First-principles data

compound	symmetry	system	functional	remark	result
Ag2CdSnTe3S	Cm	free carriers (electrons)	r²SCAN with spin–orbit coupling	The undoped crystal's own electrons and holes change the coefficient by 10 μV/K or more up to 10¹⁸ per cm³ at 600 K and up to 10¹⁹ at 900 K, and the second set's often at heavier doping and lower temperature too. Those values hang on the gap, and on giving electrons and holes the same relaxation time. r2SCAN usually makes a gap too narrow. HSE06 gives these bands a gap of 0.57 eV	300 K Seebeck coefficient when doped to 1e+18 carriers per cubic centimeter -187 uV/K; 300 K Seebeck coefficient when doped to 1e+19 carriers per cubic centimeter -74 uV/K; 300 K Seebeck coefficient when doped to 1e+20 carriers per cubic centimeter -49 uV/K
In2AsP	P-4m2	free carriers (electrons)	r²SCAN with spin–orbit coupling	The undoped crystal's own electrons and holes change the coefficient by 10 μV/K or more up to 10¹⁸ per cm³ at 900 K, and the second set's often at heavier doping and lower temperature too. Those values hang on the gap, and on giving electrons and holes the same relaxation time. r2SCAN usually makes a gap too narrow. HSE06 gives these bands a gap of 0.81 eV	300 K Seebeck coefficient when doped to 1e+18 carriers per cubic centimeter -126 uV/K; 300 K Seebeck coefficient when doped to 1e+19 carriers per cubic centimeter -41 uV/K
PbS2	Pa-3	holes	r²SCAN with spin–orbit coupling	The undoped crystal's own electrons and holes change the coefficient by 10 μV/K or more up to 10¹⁹ per cm³ at 900 K, and the second set's often at heavier doping and lower temperature too. Those values hang on the gap, and on giving electrons and holes the same relaxation time. r2SCAN usually makes a gap too narrow. HSE06 gives these bands a gap of 1.00 eV	300 K Seebeck coefficient when doped to 1e+18 carriers per cubic centimeter 405 uV/K; 300 K Seebeck coefficient when doped to 1e+19 carriers per cubic centimeter 220 uV/K; 300 K Seebeck coefficient when doped to 1e+20 carriers per cubic centimeter 83 uV/K; 300 K Seebeck coefficient when doped to 1e+21 carriers per cubic centimeter 23 uV/K
BaSnS2	P21/c	free carriers (electrons)	r²SCAN with spin–orbit coupling	-	300 K Seebeck coefficient when doped to 1e+18 carriers per cubic centimeter -509 uV/K; 300 K Seebeck coefficient when doped to 1e+19 carriers per cubic centimeter -314 uV/K; 300 K Seebeck coefficient when doped to 1e+20 carriers per cubic centimeter -147 uV/K; 300 K Seebeck coefficient when doped to 1e+21 carriers per cubic centimeter -46 uV/K
AsP3	Cm	electrons	HSE06 with spin–orbit coupling	-	300 K Seebeck coefficient when doped to 1e+18 carriers per cubic centimeter -490 uV/K; 300 K Seebeck coefficient when doped to 1e+19 carriers per cubic centimeter -297 uV/K; 300 K Seebeck coefficient when doped to 1e+20 carriers per cubic centimeter -133 uV/K; 300 K Seebeck coefficient when doped to 1e+21 carriers per cubic centimeter -41 uV/K
InMoO4F	C2/m	holes	HSE06 with spin–orbit coupling	The holes are so heavy that they may hop rather than move in bands, which the calculation assumes	300 K Seebeck coefficient when doped to 1e+18 carriers per cubic centimeter 752 uV/K; 300 K Seebeck coefficient when doped to 1e+19 carriers per cubic centimeter 554 uV/K; 300 K Seebeck coefficient when doped to 1e+20 carriers per cubic centimeter 356 uV/K; 300 K Seebeck coefficient when doped to 1e+21 carriers per cubic centimeter 168 uV/K
Ba2ZnO3	C2/c	holes	r²SCAN with spin–orbit coupling	The holes are so heavy that they may hop rather than move in bands, which the calculation assumes	300 K Seebeck coefficient when doped to 1e+18 carriers per cubic centimeter 771 uV/K; 300 K Seebeck coefficient when doped to 1e+19 carriers per cubic centimeter 573 uV/K; 300 K Seebeck coefficient when doped to 1e+20 carriers per cubic centimeter 375 uV/K; 300 K Seebeck coefficient when doped to 1e+21 carriers per cubic centimeter 180 uV/K
Ag2HgGeTe3S	Cm	free carriers (electrons)	r²SCAN with spin–orbit coupling	The undoped crystal's own electrons and holes change the coefficient by 10 μV/K or more up to 10¹⁸ per cm³ at 600 K and up to 10¹⁹ at 900 K, and the second set's often at heavier doping and lower temperature too. Those values hang on the gap, and on giving electrons and holes the same relaxation time. r2SCAN usually makes a gap too narrow. HSE06 gives these bands a gap of 0.62 eV	300 K Seebeck coefficient when doped to 1e+18 carriers per cubic centimeter -312 uV/K; 300 K Seebeck coefficient when doped to 1e+19 carriers per cubic centimeter -156 uV/K; 300 K Seebeck coefficient when doped to 1e+20 carriers per cubic centimeter -75 uV/K
double perovskite barium yttrium tantalate	Fm-3m	free carriers (electrons)	r²SCAN with spin–orbit coupling	-	300 K Seebeck coefficient when doped to 1e+18 carriers per cubic centimeter -550 uV/K; 300 K Seebeck coefficient when doped to 1e+19 carriers per cubic centimeter -355 uV/K; 300 K Seebeck coefficient when doped to 1e+20 carriers per cubic centimeter -182 uV/K; 300 K Seebeck coefficient when doped to 1e+21 carriers per cubic centimeter -74 uV/K
barium orthovanadate (Ba3V2O8)	R-3m	holes	HSE06 with spin–orbit coupling	-	300 K Seebeck coefficient when doped to 1e+18 carriers per cubic centimeter 695 uV/K; 300 K Seebeck coefficient when doped to 1e+19 carriers per cubic centimeter 497 uV/K; 300 K Seebeck coefficient when doped to 1e+20 carriers per cubic centimeter 305 uV/K; 300 K Seebeck coefficient when doped to 1e+21 carriers per cubic centimeter 141 uV/K
α-B2O3	P3121	holes	HSE06 with spin–orbit coupling	The holes are so heavy that they may hop rather than move in bands, which the calculation assumes	300 K Seebeck coefficient when doped to 1e+18 carriers per cubic centimeter 836 uV/K; 300 K Seebeck coefficient when doped to 1e+19 carriers per cubic centimeter 638 uV/K; 300 K Seebeck coefficient when doped to 1e+20 carriers per cubic centimeter 440 uV/K; 300 K Seebeck coefficient when doped to 1e+21 carriers per cubic centimeter 245 uV/K
aluminium trifluoride (AlF3)	Im-3	holes	HSE06 with spin–orbit coupling	The holes are so heavy that they may hop rather than move in bands, which the calculation assumes	300 K Seebeck coefficient when doped to 1e+18 carriers per cubic centimeter 818 uV/K; 300 K Seebeck coefficient when doped to 1e+19 carriers per cubic centimeter 620 uV/K; 300 K Seebeck coefficient when doped to 1e+20 carriers per cubic centimeter 422 uV/K; 300 K Seebeck coefficient when doped to 1e+21 carriers per cubic centimeter 229 uV/K
tellurium disulfide (TeS2)	C2	holes	r²SCAN with spin–orbit coupling	-	300 K Seebeck coefficient when doped to 1e+18 carriers per cubic centimeter 545 uV/K; 300 K Seebeck coefficient when doped to 1e+19 carriers per cubic centimeter 349 uV/K; 300 K Seebeck coefficient when doped to 1e+20 carriers per cubic centimeter 167 uV/K; 300 K Seebeck coefficient when doped to 1e+21 carriers per cubic centimeter 41 uV/K
Cu2CdO4	I41/a	free carriers (electrons)	HSE06 with spin–orbit coupling	-	300 K Seebeck coefficient when doped to 1e+18 carriers per cubic centimeter -574 uV/K; 300 K Seebeck coefficient when doped to 1e+19 carriers per cubic centimeter -376 uV/K; 300 K Seebeck coefficient when doped to 1e+20 carriers per cubic centimeter -184 uV/K; 300 K Seebeck coefficient when doped to 1e+21 carriers per cubic centimeter -50 uV/K
barium gallate (BaGa2O4)	P6322	free carriers (electrons)	HSE06 with spin–orbit coupling	-	300 K Seebeck coefficient when doped to 1e+18 carriers per cubic centimeter -372 uV/K; 300 K Seebeck coefficient when doped to 1e+19 carriers per cubic centimeter -184 uV/K; 300 K Seebeck coefficient when doped to 1e+20 carriers per cubic centimeter -53 uV/K
LaGaTiO5	C2/c	free carriers (electrons)	HSE06 with spin–orbit coupling	-	300 K Seebeck coefficient when doped to 1e+18 carriers per cubic centimeter -562 uV/K; 300 K Seebeck coefficient when doped to 1e+19 carriers per cubic centimeter -366 uV/K; 300 K Seebeck coefficient when doped to 1e+20 carriers per cubic centimeter -193 uV/K; 300 K Seebeck coefficient when doped to 1e+21 carriers per cubic centimeter -116 uV/K
LaTiNbO6	C2	free carriers (electrons)	HSE06 with spin–orbit coupling	-	300 K Seebeck coefficient when doped to 1e+18 carriers per cubic centimeter -710 uV/K; 300 K Seebeck coefficient when doped to 1e+19 carriers per cubic centimeter -512 uV/K; 300 K Seebeck coefficient when doped to 1e+20 carriers per cubic centimeter -315 uV/K; 300 K Seebeck coefficient when doped to 1e+21 carriers per cubic centimeter -133 uV/K
Zn2In2S5	P63mc	holes	HSE06 with spin–orbit coupling	-	300 K Seebeck coefficient when doped to 1e+18 carriers per cubic centimeter 527 uV/K; 300 K Seebeck coefficient when doped to 1e+19 carriers per cubic centimeter 333 uV/K; 300 K Seebeck coefficient when doped to 1e+20 carriers per cubic centimeter 162 uV/K; 300 K Seebeck coefficient when doped to 1e+21 carriers per cubic centimeter 9 uV/K
Y2HfO5	Cmcm	holes	r²SCAN with spin–orbit coupling	-	300 K Seebeck coefficient when doped to 1e+18 carriers per cubic centimeter 656 uV/K; 300 K Seebeck coefficient when doped to 1e+19 carriers per cubic centimeter 458 uV/K; 300 K Seebeck coefficient when doped to 1e+20 carriers per cubic centimeter 265 uV/K; 300 K Seebeck coefficient when doped to 1e+21 carriers per cubic centimeter 107 uV/K
GaSbS3	Pnma	free carriers (electrons)	HSE06 with spin–orbit coupling	-	300 K Seebeck coefficient when doped to 1e+18 carriers per cubic centimeter -434 uV/K; 300 K Seebeck coefficient when doped to 1e+19 carriers per cubic centimeter -242 uV/K; 300 K Seebeck coefficient when doped to 1e+20 carriers per cubic centimeter -90 uV/K; 300 K Seebeck coefficient when doped to 1e+21 carriers per cubic centimeter -30 uV/K
InSnTe	R-3m	free carriers (electrons)	r²SCAN with spin–orbit coupling	The undoped crystal's own electrons and holes change the coefficient by 10 μV/K or more up to 10¹⁸ per cm³ at 300 K, up to 10¹⁸ at 600 K and up to 10¹⁹ at 900 K, and the second set's often at heavier doping and lower temperature too. Those values hang on the gap, and on giving electrons and holes the same relaxation time. r2SCAN usually makes a gap too narrow. HSE06 gives these bands a gap of 0.20 eV	300 K Seebeck coefficient when doped to 1e+18 carriers per cubic centimeter -96 uV/K; 300 K Seebeck coefficient when doped to 1e+19 carriers per cubic centimeter -53 uV/K; 300 K Seebeck coefficient when doped to 1e+20 carriers per cubic centimeter -90 uV/K
dibarium silicide (Ba2Si)	Pnma	free carriers (electrons)	HSE06 with spin–orbit coupling	-	300 K Seebeck coefficient when doped to 1e+18 carriers per cubic centimeter -351 uV/K; 300 K Seebeck coefficient when doped to 1e+19 carriers per cubic centimeter -169 uV/K; 300 K Seebeck coefficient when doped to 1e+20 carriers per cubic centimeter -57 uV/K
AgAsO3	C2/m	holes	r²SCAN with spin–orbit coupling	The undoped crystal's own electrons and holes change the coefficient by 10 μV/K or more up to 10¹⁹ per cm³ at 900 K, and the second set's often at heavier doping and lower temperature too. Those values, of which some even have their sign reversed, hang on the gap, and on giving electrons and holes the same relaxation time. r2SCAN usually makes a gap too narrow. HSE06 gives these bands a gap of 1.97 eV	300 K Seebeck coefficient when doped to 1e+18 carriers per cubic centimeter 630 uV/K; 300 K Seebeck coefficient when doped to 1e+19 carriers per cubic centimeter 432 uV/K; 300 K Seebeck coefficient when doped to 1e+20 carriers per cubic centimeter 237 uV/K; 300 K Seebeck coefficient when doped to 1e+21 carriers per cubic centimeter 71 uV/K
BiSb7Te12	C2/m	holes	DFT-HSE06	-	300 K Seebeck coefficient when doped to 1e+18 carriers per cubic centimeter 257 uV/K; 300 K Seebeck coefficient when doped to 1e+19 carriers per cubic centimeter 140 uV/K; 300 K Seebeck coefficient when doped to 1e+20 carriers per cubic centimeter 114 uV/K; 300 K Seebeck coefficient when doped to 1e+21 carriers per cubic centimeter 28 uV/K
Ca6GeO8	Fm-3m	holes	r²SCAN with spin–orbit coupling	-	300 K Seebeck coefficient when doped to 1e+18 carriers per cubic centimeter 751 uV/K; 300 K Seebeck coefficient when doped to 1e+19 carriers per cubic centimeter 553 uV/K; 300 K Seebeck coefficient when doped to 1e+20 carriers per cubic centimeter 356 uV/K; 300 K Seebeck coefficient when doped to 1e+21 carriers per cubic centimeter 168 uV/K
CoIn3	P42/mnm	holes	r²SCAN with spin–orbit coupling	The undoped crystal's own electrons and holes change the coefficient by 10 μV/K or more up to 10²¹ per cm³ at 300 K, up to 10²¹ at 600 K and up to 10²¹ at 900 K, and the second set's often at heavier doping and lower temperature too. Those values, of which some even have their sign reversed, hang on the overlap, and on giving electrons and holes the same relaxation time	300 K Seebeck coefficient when doped to 1e+18 carriers per cubic centimeter -6 uV/K; 300 K Seebeck coefficient when doped to 1e+19 carriers per cubic centimeter -6 uV/K; 300 K Seebeck coefficient when doped to 1e+20 carriers per cubic centimeter -6 uV/K; 300 K Seebeck coefficient when doped to 1e+21 carriers per cubic centimeter -12 uV/K
Ca2Nb2O7	P21	holes	r²SCAN with spin–orbit coupling	The holes are so heavy that they may hop rather than move in bands, which the calculation assumes	300 K Seebeck coefficient when doped to 1e+18 carriers per cubic centimeter 720 uV/K; 300 K Seebeck coefficient when doped to 1e+19 carriers per cubic centimeter 521 uV/K; 300 K Seebeck coefficient when doped to 1e+20 carriers per cubic centimeter 324 uV/K; 300 K Seebeck coefficient when doped to 1e+21 carriers per cubic centimeter 133 uV/K
Ba3CaPdO6	R-3c	free carriers (electrons)	r²SCAN with spin–orbit coupling	The electrons are so heavy that they may hop rather than move in bands, which the calculation assumes	300 K Seebeck coefficient when doped to 1e+18 carriers per cubic centimeter -757 uV/K; 300 K Seebeck coefficient when doped to 1e+19 carriers per cubic centimeter -558 uV/K; 300 K Seebeck coefficient when doped to 1e+20 carriers per cubic centimeter -361 uV/K; 300 K Seebeck coefficient when doped to 1e+21 carriers per cubic centimeter -171 uV/K
BiInS	C2/m	free carriers (electrons)	r²SCAN with spin–orbit coupling	The undoped crystal's own electrons and holes change the coefficient by 10 μV/K or more up to 10¹⁸ per cm³ at 600 K and up to 10¹⁹ at 900 K, and the second set's often at heavier doping and lower temperature too. Those values hang on the gap, and on giving electrons and holes the same relaxation time. r2SCAN usually makes a gap too narrow. HSE06 gives these bands a gap of 0.41 eV	300 K Seebeck coefficient when doped to 1e+18 carriers per cubic centimeter -309 uV/K; 300 K Seebeck coefficient when doped to 1e+19 carriers per cubic centimeter -140 uV/K; 300 K Seebeck coefficient when doped to 1e+20 carriers per cubic centimeter -45 uV/K
BaP3	C2/m	holes	r²SCAN with spin–orbit coupling	The undoped crystal's own electrons and holes change the coefficient by 10 μV/K or more up to 10¹⁸ per cm³ at 600 K and up to 10¹⁹ at 900 K, and the second set's often at heavier doping and lower temperature too. Those values, of which some even have their sign reversed, hang on the gap, and on giving electrons and holes the same relaxation time. r2SCAN usually makes a gap too narrow. HSE06 gives these bands a gap of 1.16 eV	300 K Seebeck coefficient when doped to 1e+18 carriers per cubic centimeter 592 uV/K; 300 K Seebeck coefficient when doped to 1e+19 carriers per cubic centimeter 396 uV/K; 300 K Seebeck coefficient when doped to 1e+20 carriers per cubic centimeter 214 uV/K; 300 K Seebeck coefficient when doped to 1e+21 carriers per cubic centimeter 94 uV/K
pyrochlore lanthanum dititanate	-	holes	HSE06 with spin–orbit coupling	-	300 K Seebeck coefficient when doped to 1e+18 carriers per cubic centimeter 607 uV/K; 300 K Seebeck coefficient when doped to 1e+19 carriers per cubic centimeter 412 uV/K; 300 K Seebeck coefficient when doped to 1e+20 carriers per cubic centimeter 242 uV/K; 300 K Seebeck coefficient when doped to 1e+21 carriers per cubic centimeter 128 uV/K
SrCu2O4	I41/a	electrons	HSE06 with spin–orbit coupling	-	300 K Seebeck coefficient when doped to 1e+18 carriers per cubic centimeter -641 uV/K; 300 K Seebeck coefficient when doped to 1e+19 carriers per cubic centimeter -443 uV/K; 300 K Seebeck coefficient when doped to 1e+20 carriers per cubic centimeter -251 uV/K; 300 K Seebeck coefficient when doped to 1e+21 carriers per cubic centimeter -91 uV/K